Calculated properties

[dielectric-dependent PBE0] Sc0.7B0.3O0.91N0.39/GaN gate stack (remark: a learned potential made the glass): theoretical insulator gap = 4.916 eV
[dielectric-dependent PBE0] Zn0.6Ti0.4O1.4/Si gate stack (remark: a learned potential made the glass; this method failed its lab check): theoretical insulator gap = 4.802 eV
[dielectric-dependent PBE0] Y0.7La0.3O0.91N0.39/GaN gate stack (remark: a learned potential made the glass): theoretical insulator gap = 3.363 eV
[dielectric-dependent PBE0] Nb0.8Mg0.2O1.89N0.21/4H-SiC gate stack (remark: a learned potential made the glass): theoretical insulator gap = 4.753 eV
[dielectric-dependent PBE0] HfO2/GaN gate stack (remark: a learned potential made the glass): theoretical insulator gap = 6.236 eV
[dielectric-dependent PBE0] Zr0.9Sc0.1O1.95/InAs gate stack (remark: a learned potential made the glass; this method failed its lab check): theoretical insulator gap = 5.621 eV
[dielectric-dependent PBE0] P2O5/Si gate stack (remark: a learned potential made the glass; this method failed its lab check): theoretical insulator gap = 8.908 eV
[dielectric-dependent PBE0] Al0.6Lu0.4O1.5/GaSb gate stack (remark: a learned potential made the glass; this method failed its lab check): theoretical insulator gap = 6.476 eV
[dielectric-dependent PBE0] B0.9Al0.1O1.5/4H-SiC gate stack (remark: a learned potential made the glass): theoretical insulator gap = 10.032 eV
[dielectric-dependent PBE0] Sc0.6Sr0.4O0.79N0.34/4H-SiC gate stack (remark: a learned potential made the glass): theoretical insulator gap = 3.590 eV
[dielectric-dependent PBE0] Sc0.7Ta0.3O1.8/Si gate stack (remark: a learned potential made the glass; this method failed its lab check): theoretical insulator gap = 5.849 eV
[dielectric-dependent PBE0] Mg0.9La0.1O0.64N0.27/4H-SiC gate stack (remark: a learned potential made the glass): theoretical insulator gap = 3.195 eV
[dielectric-dependent PBE0] P2O5/InGaAs2 gate stack (remark: a learned potential made the glass; this method failed its lab check): theoretical insulator gap = 8.908 eV
[dielectric-dependent PBE0] amorphous Dy0.9Si0.1O1.55 on SiGe (remark: a learned potential made the glass; this method failed its lab check; 4f levels left out): theoretical insulator gap = 5.626 eV
[dielectric-dependent PBE0] Al0.6Hf0.4O1.7/GaP gate stack (remark: a learned potential made the glass; this method failed its lab check): theoretical insulator gap = 6.811 eV
[dielectric-dependent PBE0] amorphous Be0.9P0.1O1.15 on 4H-SiC (remark: a learned potential made the glass): theoretical insulator gap = 8.641 eV
[dielectric-dependent PBE0] SrO/1L WS2 gate stack (remark: a learned potential made the glass; this method failed its lab check): theoretical insulator gap = 4.125 eV
[dielectric-dependent PBE0] B0.9Hf0.1O0.94N0.4/4H-SiC gate stack (remark: a learned potential made the glass): theoretical insulator gap = 7.262 eV
[dielectric-dependent PBE0] amorphous Ca2Sc2O5 on GaN (remark: a learned potential made the glass): theoretical insulator gap = 5.651 eV
[dielectric-dependent PBE0] amorphous Al0.8Ga0.2O1.5 on Si (remark: a learned potential made the glass; this method failed its lab check): theoretical insulator gap = 6.601 eV
[dielectric-dependent PBE0] In2Zn2O5/GaN gate stack (remark: a learned potential made the glass): theoretical insulator gap = 2.437 eV
[dielectric-dependent PBE0] GaNbO4/4H-SiC gate stack (remark: a learned potential made the glass): theoretical insulator gap = 5.632 eV
[dielectric-dependent PBE0] ZrN0.52O1.22/Si3Ge gate stack (remark: a learned potential made the glass; this method failed its lab check): theoretical insulator gap = 3.942 eV
[dielectric-dependent PBE0] B0.9Nb0.1O1.6/4H-SiC gate stack (remark: a learned potential made the glass): theoretical insulator gap = 7.964 eV
[dielectric-dependent PBE0] B0.9P0.1O1.6/Ge7Sn gate stack (remark: a learned potential made the glass; this method failed its lab check): theoretical insulator gap = 10.512 eV
[dielectric-dependent PBE0] P0.9Be0.1O2.35/3C-SiC gate stack (remark: a learned potential made the glass; this method failed its lab check): theoretical insulator gap = 9.383 eV
[dielectric-dependent PBE0] Al0.9Si0.1O0.34N0.8/GaN gate stack (remark: a learned potential made the glass): theoretical insulator gap = 4.521 eV
[dielectric-dependent PBE0] Mg0.6B0.4O1.2/Si gate stack (remark: a learned potential made the glass; this method failed its lab check): theoretical insulator gap = 7.500 eV
[dielectric-dependent PBE0] amorphous Ti0.7Ga0.3O1.85 on Si (remark: a learned potential made the glass; this method failed its lab check): theoretical insulator gap = 5.020 eV
[dielectric-dependent PBE0] amorphous Y0.7Si0.3O1N0.43 on InGaAs2 (remark: a learned potential made the glass; this method failed its lab check): theoretical insulator gap = 4.583 eV
[dielectric-dependent PBE0] Al2Zr2O7/1L MoTe2 gate stack (remark: a learned potential made the glass; this method failed its lab check): theoretical insulator gap = 6.333 eV
[dielectric-dependent PBE0] Dy0.8Mg0.2O1.4/InP gate stack (remark: a learned potential made the glass; this method failed its lab check; 4f levels left out): theoretical insulator gap = 5.422 eV